First-principles data

[HSE06] Zn₂Sr₃Ba [P4mm, #99], +1% uniaxial strain along [001]: computed band gap = 0.00 eV
[rev-vdW-DF2] GeSn₂Se₂Te [P3m1, #156]: volume per atom = 28.9 Å^3/atom
[TPSSh] Bi₂Ag₂S₃Se [C2, #5]: computed band gap = 1.12 eV
[HSEsol] ZnCdMgS₃ [Cm, #8]: computed band gap = 2.99 eV
[r2SCAN+rVV10] MoW₃Se₂Te₆ [P3m1, #156], -1.2% uniaxial strain along [1-100]: a = 3.445 angstrom, cell parameter along the c axis = 28.00 angstrom, density = 9.003 g/cc, average nearest-neighbor distance = 2.667 angstrom, shortest W–X distance (X in the first shell) = 2.559 angstrom, maximum distance from W to its first-shell neighbors = 2.712 angstrom
[PBEsol] chalcopyrite AlAgS₂, -1.2% biaxial strain in the (110) plane: strain-induced change in total energy = 2.104 meV atom⁻¹, avg. in-plane stress (+ = tension) = -1.335 GPa
[r2SCAN+SOC] Pt₃Ag₃Y₂P₂ [Fmm2, #42]: volume per atom = 18.4 Å^3/atom
[PET-MAD-S 1.6 (machine-learned potential)] Rb₅ClI₄ [Immm, #71]: shear modulus (VRH average) = 6.54 GPa, Hill-averaged Young's modulus = 16.35 GPa, Voigt-Reuss-Hill Poisson ratio ν_VRH = 0.249, longitudinal wave speed c_L in a polycrystal = 2.403 km s⁻¹, polycrystalline transverse sound velocity = 1.389 km s⁻¹, Debye temperature (elastic) = 126.7 K